First-principles data

formula	symmetry	system	method	result
FeV2Se4	Cm	at 300 K	r²SCAN	lattice thermal conductivity 2.9 W/m-K; κ_lat without phonon-isotope scattering 2.9 W/m-K; phonon thermal conductivity for a grain size of 100 nm 2.1 W/m-K; thermal diffusivity α (lattice only) 1.4 mm²/s; volumetric heat capacity at constant volume 2.03 MJ/(m³ K); anharmonic phonon linewidth as a percentage of phonon frequency (weighted by heat capacity) 1.7
MnTiTeO6	P-31c	at 600 K	r2SCAN+U	κ_L along a 3.2 W/m-K; lattice thermal conductivity along [010] 3.2 W/m-K; κ_lat (c axis) 2.1 W/m-K
KPd2O3 (potassium palladium oxide)	R-3m	at 600 K	r²SCAN	κ_L along a 5.4 W/m-K; lattice thermal conductivity along [010] 5.4 W/m-K; κ_lat (c axis) 1.4 W/m-K
BiGa3(BO3)4	R32	at 300 K	r²SCAN	κ_L along a 5.7 W/m-K; lattice thermal conductivity along [010] 5.7 W/m-K; κ_lat (c axis) 6.5 W/m-K
TaPtAl intermetallic	F-43m	at 300 K	r²SCAN	lattice thermal conductivity 57 W/m-K; κ_lat without phonon-isotope scattering 58 W/m-K; phonon thermal conductivity for a grain size of 100 nm 21 W/m-K; thermal diffusivity α (lattice only) 27 mm²/s; volumetric heat capacity at constant volume 2.08 MJ/(m³ K); anharmonic phonon linewidth as a percentage of phonon frequency (weighted by heat capacity) 0.19
BaGa2As2 (barium gallium arsenide)	P21/c	at 600 K	r2SCAN+rVV10	κ_L along a 1.1 W/m-K; lattice thermal conductivity along [010] 1.2 W/m-K; κ_lat (c axis) 1.5 W/m-K
γ-sodium tetrafluoroberyllate	-	at 300 K	r²SCAN	lattice thermal conductivity 2.6 W/m-K; κ_lat without phonon-isotope scattering 2.6 W/m-K; phonon thermal conductivity for a grain size of 100 nm 2.3 W/m-K; thermal diffusivity α (lattice only) 0.97 mm²/s; volumetric heat capacity at constant volume 2.68 MJ/(m³ K); anharmonic phonon linewidth as a percentage of phonon frequency (weighted by heat capacity) 4.2
Sr2AlVO5 (strontium aluminum vanadium oxide)	Ima2	at 600 K	r2SCAN+U	κ_L along a 2.0 W/m-K; lattice thermal conductivity along [010] 2.6 W/m-K; κ_lat (c axis) 3.1 W/m-K
BiRuTe (bismuth ruthenium telluride)	P21/c	at 300 K	r²SCAN	lattice thermal conductivity 11 W/m-K; κ_lat without phonon-isotope scattering 11 W/m-K; phonon thermal conductivity for a grain size of 100 nm 5.0 W/m-K; thermal diffusivity α (lattice only) 6.5 mm²/s; volumetric heat capacity at constant volume 1.67 MJ/(m³ K); anharmonic phonon linewidth as a percentage of phonon frequency (weighted by heat capacity) 0.42
GaPSe2S2	P1	at 600 K	r2SCAN+rVV10	κ_L along a 2.2 W/m-K; lattice thermal conductivity along [010] 2.1 W/m-K; κ_lat (c axis) 2.7 W/m-K
post-perovskite calcium ruthenium trioxide	-	at 300 K	r²SCAN	κ_L along a 26 W/m-K; lattice thermal conductivity along [010] 9.3 W/m-K; κ_lat (c axis) 15 W/m-K
RbHoSe2 (rubidium holmium selenide)	R-3m	at 300 K	r2SCAN+rVV10	κ_L along a 4.0 W/m-K; lattice thermal conductivity along [010] 4.0 W/m-K; κ_lat (c axis) 2.3 W/m-K